Calculated properties

GGA-PBEsol gives intermetallic VWSn(101) surface (No. 139) (thickness t = 9.4 Å) an E_vac − E_F of 4.00 eV.
r²SCAN gives intermetallic IrRh4(110) surface (No. 87) (thickness t = 8.5 Å) an E_vac − E_F of 4.62 eV.
rMS-RPBEl gives the (110) surface of MoCu5 (P4/mmm) (9.0 Å film) an E_vac − E_F of 4.21 eV.
GGA-PBEsol predicts that a (101) film of intermetallic NiAu2Zn3 (approximately 9 Å thick, indexed in the ordered unit cell, with Pt on the outermost Au sites) (remark: doubtful) has an E_vac − E_F of 4.68 eV.